Computed values

- chlorine-modified monoclinic ZrO2(-111) (formerly bare, O substituted by 2 Cl, 0.8 per nm²), recoil ejection of Cl from the surface, outward normal impulse on the chlorine atom, bound to the surface via 2 zirconium neighbors and recessed 0.16 Å from the highest atom, recoil energy 6.208 eV, one trajectory in a 1.33 nm² cell at 0 K: r²SCAN molecular dynamics force pulling the Cl atom back toward the surface at 9.18 fs 1.88 eV/Å, force pulling the Cl atom back toward the surface at 19.38 fs 1.97 eV/Å, force pulling the Cl atom back toward the surface at 28.8 fs 1.66 eV/Å, force pulling the Cl atom back toward the surface at 41.38 fs 1.26 eV/Å, force pulling the Cl atom back toward the surface at 55.44 fs 0.95 eV/Å, force pulling the Cl atom back toward the surface at 68.3 fs 0.70 eV/Å